Computed values

Q: What does r2SCAN give for neutral V_As (site 1 of 2) in Ga6NP3As2 (Pm, #6) (supercell size: 24 atoms)?
A: The computed energy gap between occupied and unoccupied states is 0.000 eV.